DFT results

1. Cd<sub>8</sub>SbAsP<sub>2</sub>I<sub>4</sub> (P-4): r²SCAN+rVV10 bulk modulus 35 GPa
2. TiPt<sub>3</sub>O<sub>8</sub> (P6<sub>3</sub>mc), temperature: 300, grain: 50: Boltzmann equation in PET-MAD, on a structure that the potential relaxed and DFT didn't mean lattice thermal conductivity at 300 K by the Boltzmann equation in a learned potential 25.88 W/(m K), lattice thermal conductivity in its best direction at 300 K by the Boltzmann equation in a learned potential 31.31 W/(m K), lattice thermal conductivity in its worst direction at 300 K by the Boltzmann equation in a learned potential 15.02 W/(m K), ratio of the best direction's lattice thermal conductivity to the worst's at 300 K by the Boltzmann equation in a learned potential 2.08, mean lattice thermal conductivity with one isotope of each element at 300 K by the Boltzmann equation in a learned potential 26.28 W/(m K), mean width of the phonons, as a share of their frequency, at 300 K by the Boltzmann equation in a learned potential 0.71 %
3. antimony(III) oxyfluoride (P2<sub>1</sub>2<sub>1</sub>2<sub>1</sub>): DFT-HSE06 calculated least direct gap 4.90 eV
4. Cu<sub>2</sub>SrO<sub>3</sub> (Cmmm): Boltzmann equation in r²SCAN+U (remark: without scattering by spins) ratio of the best direction's lattice thermal conductivity to the worst's at 300 K by the Boltzmann equation in r2SCAN+U 2.75, lattice thermal conductivity in its worst direction at 300 K by the Boltzmann equation in r2SCAN+U 4.62 W/(m K), mean lattice thermal conductivity at 300 K by the Boltzmann equation in r2SCAN+U 8.65 W/(m K), mean lattice thermal conductivity in r2SCAN+U at 300 K in grains of 20 nm 4.3 W/(m K)
5. Ga<sub>2</sub>SrBa<sub>4</sub>Li<sub>2</sub>P<sub>4</sub>H<sub>2</sub>S<sub>2</sub> (Pm): DFT-r2SCAN energy of formation -1.21 eV/atom
6. ordered Mg<sub>0.25</sub>Zn<sub>0.75</sub>Sb (P2<sub>1</sub>): DFT-r2SCAN shear modulus 29 GPa, Young's modulus 72 GPa
7. PtSb<sub>2</sub>Te<sub>5</sub> (P-3m1): DFT-HSE06 calculated band gap 0.00 eV
8. InMg<sub>3</sub>Sb<sub>5</sub>Se<sub>6</sub>S<sub>6</sub> (Cm): r²SCANh energy of formation -0.72 eV/atom
9. HgPtMg<sub>2</sub> (Fm-3m): DFT-r2SCAN phonon-limited resistivity at 300 K along the best direction in r2SCAN 8.74 μΩ cm, ratio of the highest to the lowest resistivity by direction in r2SCAN 1.00, phonon-limited resistivity at 77 K by Ziman's formula 2.01 μΩ cm, rise of the phonon-limited resistivity with temperature at 300 K in r2SCAN 0.341 % per K, Drude lifetime of the electrons at 300 K in r2SCAN 8.1 fs, plasma energy in r2SCAN 8.32 eV
10. BePt<sub>6</sub>Ir<sub>2</sub>Si<sub>3</sub> (010) (Cmmm): DFT-r2SCAN surface energy 2.13 J/m2
11. ThIn<sub>2</sub>O<sub>4</sub> (P4/mmm), temperature: 300: DFT-r2SCAN lattice thermal conductivity along c at 300 K by the Boltzmann equation in r2SCAN 9.75 W/(m K)
12. LiLa<sub>2</sub>O<sub>6</sub>As (P-1), temperature: 300: DFT-r2SCAN lattice thermal conductivity in its best direction at 300 K by the Boltzmann equation in r2SCAN 5.77 W/(m K), mean lattice thermal conductivity with one isotope of each element at 300 K by the Boltzmann equation in r2SCAN 4.67 W/(m K), share of the heat-carrying phonons' scattering that is by four-phonon collisions at 300 K by the Boltzmann equation in r2SCAN 4.9 %, free path beyond which half of the heat is carried at 300 K by the Boltzmann equation in r2SCAN 31.8 nm, lattice thermal conductivity along a at 300 K by the Boltzmann equation in r2SCAN 5.47 W/(m K), lattice thermal conductivity along b at 300 K by the Boltzmann equation in r2SCAN 5.44 W/(m K)
13. zirconium selenite (P2<sub>1</sub>/c): DD-r²SCANH with spin-orbit coupling excess of the least direct gap over the band gap by DD-r2SCANH 0.00 eV
14. Ni2Be2P (P-3m1), (10-11) surface, no spin: DFT-r2SCAN work function 4.74 eV
15. ordered SiTe<sub>0.5</sub>S<sub>1.5</sub> (P2<sub>1</sub>): r²SCAN+rVV10 shear modulus 10 GPa, Young's modulus 24 GPa
16. ScY<sub>2</sub>Cs<sub>3</sub>Se<sub>3</sub>S<sub>3</sub> (Cm): DFT-HSE06 calculated least direct gap 3.11 eV
17. ordered NaInBiSb<sub>2.5</sub>As<sub>0.5</sub> (Pm): phonons at Γ and the response to a field (r²SCAN) static permittivity, as AMSET was given it 19.3, polar phonon's effective energy 15 meV
18. BaGe2O5 (Cmce): Boltzmann equation in r²SCAN share of the lattice thermal conductivity that is tunnelling between modes at 300 K by the Boltzmann equation in r2SCAN 6.80 %, ratio of the best direction's lattice thermal conductivity to the worst's at 300 K by the Boltzmann equation in r2SCAN 2.71, lattice thermal conductivity in its worst direction at 300 K by the Boltzmann equation in r2SCAN 2.41 W/(m K), mean width of the phonons, as a share of their frequency, at 300 K by the Boltzmann equation in r2SCAN 1.73 %, mean lattice thermal conductivity in r2SCAN at 300 K in grains of 20 nm 2.2 W/(m K)
19. Sc<sub>3</sub>Zn<sub>2</sub>SbS<sub>8</sub> (R-3m): DFT-HSE06 calculated band gap 0.72 eV
20. ordered Sn<sub>0.5</sub>Ge<sub>0.5</sub>Te (Cc): Boltzmann equation in r²SCAN share of the lattice thermal conductivity that is tunnelling between modes at 300 K by the Boltzmann equation in r2SCAN 9.18 %, ratio of the best direction's lattice thermal conductivity to the worst's at 300 K by the Boltzmann equation in r2SCAN 1.53, lattice thermal conductivity in its worst direction at 300 K by the Boltzmann equation in r2SCAN 1.09 W/(m K), mean width of the phonons, as a share of their frequency, at 300 K by the Boltzmann equation in r2SCAN 2.58 %, mean lattice thermal conductivity at 300 K by the Boltzmann equation in r2SCAN 1.46 W/(m K)
21. Hg11ZnS12 (P1): DFT-r2SCAN net moment 0.00 μB/atom
22. Al<sub>2</sub>Ca<sub>3</sub>C<sub>2</sub>O<sub>2</sub> (10-17) (R-3m): DFT-r2SCAN ionization energy 2.88 eV
23. V<sub>3</sub>Nb<sub>4</sub>AlO<sub>16</sub> (Pmm2): r²SCAN+U volume 10.9 Å³/atom
24. YSr<sub>2</sub>N<sub>2</sub> (Pmmn): DFT-r2SCAN density 4.26 g/cm³, energy above competing phases 106 meV/atom, cohesive energy 4.55 eV/atom, states at Fermi level 0.16 per eV per atom